Computed values

Rb7Ni2F11 in I4/mmm, double counting: following, kelvin: 600 | PBEsol+DMFT at 600 K | DMFT magnetic-ion character of the band-edge states (lesser of the two edge values, 0 if there is no gap or a broad band defines it) 88 %